* Yb2O3 in C2/m: r²SCAN+rVV10 formation energy -3.51 eV per atom [measured: Yb2O3 (C-type cubic (bixbyite), Ia-3): formation enthalpy -1810 kJ/mol (298 K)]
* KCuZrS3 in Cmcm: HSEsol formation energy -1.47 eV per atom